Compound	Space group	Functional	Remark	Formation energy per atom [eV/atom]
Sc4MgAg	P4/mmm	HSE06	doubtful: it includes the strain energy of another functional's geometry	-0.1